Simulation summary

Crystal, Space group, System, Method, Result
CuGa3As2Te2, P-4m2, -, r2SCAN, donor level depth EC − ED (hydrogenic model) 2.9 meV; donor Bohr radius 172.9 angstrom; static permittivity εs in the screened Coulomb potential of a point charge 14.5
CaNi4B (11-23), P6/mmm, no spin, PBEsol, surface energy per unit area 2.1 J m-2
GeSi7O16 (01-11), P3121, -, r2SCAN, surface energy per unit area 1.2 J m-2
Sr4CuFe3O12, P4/mmm, -, r2SCAN+U, calculated Eg 0.0 eV
ZrTi, Pmma, -, r2SCAN, net magnetization 0.0 Bohr magnetons per atom
double perovskite La2MgZrO6, -, -, HSE06, net magnetization 0.0 Bohr magnetons per atom
Mn3Al2B2, Cmmm, no spin, r2SCAN, shear elastic modulus 144 GPa; E 355 GPa
ThTa2O7, C2/m, -, G0W0 with the Bethe-Salpeter equation (from r2SCAN), calculated optical energy gap from BSE on top of G0W0 4.18 eV; lowest direct exciton energy (G0W0+BSE) 4.18 eV; calculated excitonic binding energy entering the optical bandgap 0.41 eV
Co3NiSi8, Pm-3m, -, revTPSS, formation enthalpy -0.5 eV/atom
PuAl2Ge, P4/mmm, -, r2SCAN, maximum local moment m_max 4.95 μB; μ_0M_s 0.00 T; absolute value of the spin polarization at EF 0.00 %; ferromagnetic stabilization energy relative to the lowest competing magnetic order -269 meV per magnetic atom
TaBSe, R-3m, -, optB86b-vdW, interlayer sliding barrier 2.86 meV Å⁻²; energy barrier for interlayer sliding at the more resistant gap if two exist 2.86 meV Å⁻²
Mg2AsN3, Cmc21, neutral N vacancy (V_N), r2SCAN, vacancy-induced change in total magnetic moment 1 μB